Crystal; Symmetry; Case; Method; Remark; Result
MoVTa; Imma; -; TM; -; D(E) averaged from about 0.2 eV below to about 0.2 eV above EF 0.469 states/eV per atom
Heusler GaFe2Ti; -; -; LDA (VWN); -; "D(E) averaged from about 0.2 eV below to about 0.2 eV above EF 0.946 states/eV per atom; mean Fermi speed 1.796 10⁵ m/s; spin polarization near the Fermi level -79.27 %; maximum site-projected spin moment 0.601 μ_B"
PtAu4Ag4; I4/mmm; -; LDA (VWN); -; D(E) averaged from about 0.2 eV below to about 0.2 eV above EF 0.290 states/eV per atom
Al2Cr3NbC2; P3m1; -; HSE06; doubtful: the average over energy may be far from the value at the Fermi level itself, and can even change the other way; D(E) averaged from about 0.2 eV below to about 0.2 eV above EF 0.304 states/eV per atom
GaY3Se2; Immm; -; optB86b-vdW; -; D(E) averaged from about 0.2 eV below to about 0.2 eV above EF 0.239 states/eV per atom
Cu3FePdNi3; P4mm; -; r2SCAN; -; "D(E) averaged from about 0.2 eV below to about 0.2 eV above EF 0.799 states/eV per atom; spin polarization near the Fermi level -54.62 %; maximum site-projected spin moment 3.040 μ_B"
Zn3Ni2Ta2; C2/m; -; vdW-DF3-opt2; -; D(E) averaged from about 0.2 eV below to about 0.2 eV above EF 0.590 states/eV per atom
SbSO; I4/mmm; at p = 2 GPa; LDA; -; D(E) averaged from about 0.2 eV below to about 0.2 eV above EF 0.114 states/eV per atom
Hg2Sn2SeTe3; R-3m; using the Pb2Hg2SeTe3 cell parameters; optB88-vdW; -; D(E) averaged from about 0.2 eV below to about 0.2 eV above EF 0.308 states/eV per atom
CuRh8; I4/mmm; using the Co8Cu cell parameters; PBEsol; -; D(E) averaged from about 0.2 eV below to about 0.2 eV above EF 1.119 states/eV per atom
WAs2; C2/m; -; HSE06; -; D(E) averaged from about 0.2 eV below to about 0.2 eV above EF 0.259 states/eV per atom
Mn3CrV2; R-3m; -; LDA; -; D(E) averaged from about 0.2 eV below to about 0.2 eV above EF 1.793 states/eV per atom